First-principles data

Formula	System	Method	Remark	Initial-state O 1s binding-energy shift (relative to its element's mean in the defect-free film) [eV]	Initial-state O 1s binding-energy shift (relative to the same atom without the defect) [eV]
InGaZnO₄ (amorphous)	O atom (bonded to 1 In, 1 Ga and 1 Zn; 2.99 Å from the defect) at interstitial H (charge -1; as a hydroxyl; nearest metals Zn at 2.2 Å, Zn at 2.4 Å, In at 2.8 Å, Ga at 2.9 Å and Zn at 3.1 Å)	DFT (r2SCAN)	not checked against measurements; a learned potential made the glass; metals trap two of the electrons, and in HSE06 such forms are almost never as stable as charge +1; includes a lasting rearrangement of the glass; without the cell's charged background, about 0.2 eV higher per unit of positive charge; with the core hole its sign may differ	-0.28	-0.12